DFT results

Compound	Space group	System	experiment	Method	Remark	Result
BiSi2NbO8	I-4m2	+2.25% uniaxial strain along [001]	-	PBE	-	lattice constant a 6.829 Å; lattice constant c 6.145 Å; density 5.632 g/cm³; mean distance to the nearest neighbour 1.751 Å; shortest distance from O to its first shell of neighbours 1.645 Å; longest distance from O to its first shell of neighbours 1.669 Å
ordered CsO3Br0.5Cl0.5	Cm	-	-	PBE	-	volume 20 Å³ per atom
In2AlP2As	I-4m2	-	-	r²SCAN	-	electron effective mass 0.11 electron masses
ordered Zr0.5Ti0.5PCl	-	ultrathin sheet	-	PBE	doubtful	density of states within about 0.2 eV of the Fermi level 0.119 states/eV per atom
ordered Cd0.2Hg0.8S	R3m	biaxially strained by -0.8% in the (0001) plane	-	SevenNet-l3i5 (machine-learned potential)	-	energy relative to the unstrained cell 0.851 meV/atom; mean in-plane stress, positive in tension -0.636 GPa
ordered Ge0.25Si0.75O2	Cmmm	biaxially strained by +1% in the (001) plane	-	rigid-ion Morse (force field)	-	volume 9 Å³ per atom
Ti7NbC4	R3m	biaxially strained by -1.2% in the (10-10) plane	-	WC	-	density of states within about 0.4 eV of the Fermi level 0.566 states/eV per atom
ordered Cs0.5Rb0.5SrCl3	Amm2	biaxially strained by -0.5% in the (001) plane	-	PBE	-	volume 34 Å³ per atom
fcc Ti	-	-	Ti (P63/mmc): bulk modulus 105.1 GPa (isothermal)	revTPSS	-	bulk modulus 117 GPa
SiO2	Imma	+1.6% biaxial strain in the (100) plane, other dimensions held	-	Tersoff (force field)	-	energy relative to the unstrained cell 5.693 meV/atom; mean in-plane stress, positive in tension 2.837 GPa
TaSiC2	Pm	-	-	PET-OMat-S (machine-learned potential)	-	shear modulus (Hill average) 72.07 GPa; Young's modulus (Hill average) 192.6 GPa; Poisson's ratio (Hill average) 0.336; longitudinal speed of sound in a polycrystal 6.110 km/s; transverse speed of sound in a polycrystal 3.038 km/s; elastic Debye temperature 438.6 K
Pt	-	-	band gap 0 eV (a metal, no gap)	optB88-vdW	-	calculated band gap 0.0 eV